Calculations on the (100) face of Ti6CN2O3 (C2/m, #12) (thickness t = 19.1 Å) with HSE12 (remark: doubtful: it includes the strain energy of another functional's geometry) yield an E_surf of 1.5 J/m².

With DFT-HSE06, we obtain for a neutral Sc-on-In antisite in ScIn (P4/mmm) (32-atom cell, Sc-rich) (remark: doubtful: it includes the strain energy of another functional's geometry) an E_f of 0.0 eV.